{"compound": "X2-scandium monosilicate", "space_group": "C2/c, monoclinic", "system": "at T = 600 K", "method": "r2SCAN", "wavenumber below which vibrational modes carry 50% of the heat current [cm-1]": 77, "wavenumber below which vibrational modes carry 90% of the heat current [cm-1]": 366}
{"compound": "cesium neodymium tetraphosphate", "space_group": "P21, monoclinic", "method": "r2SCAN", "Fröhlich coupling constant α for electrons": 3.73, "e⁻ polaron binding energy [meV]": 173, "electron-polaron mass m_pol [mₑ]": 1.3, "effective longitudinal optical phonon frequency [meV]": 44}